DFT results

r2SCAN+rVV10 run on hexagonal Ti₅Mo in P6/mmm, #191 (remark: doubtful: it includes the strain energy of another functional's geometry) finished: ΔE_f = 0.04 eV/atom
PET-OMAD-S (machine-learned potential) run on tetragonal Pt₃AuGa₄ in P4/mmm, #123 (remark: doubtful: it relaxed to a cell whose proportions differ from the given one's by over 8%) finished: ΔE_f = -0.38 eV/atom
DFT (r2SCAN) run on PbZnS2 in P4/mmm finished: ΔE_f = -0.44 eV/atom
MS2 run on orthorhombic HfGaB₄ in Immm, #71 (remark: doubtful: it includes the strain energy of another functional's geometry) finished: ΔE_f = -0.30 eV/atom